DFT results

NbTi9Zn2 (space group P4/mmm, #123) was studied in r²SCAN, where its net magnetic moment μ equals 0.00 Bohr magnetons per atom.